* cubic indium oxide, point defect Ta_{In}, on the 24d site with 6 O neighbours at a mean 2.19 Å: r2SCAN with HSE06 band edges (remark: a further charge may be stable) maximum stable charge state, q_max 2 e, lowest stable charge state 0.00 e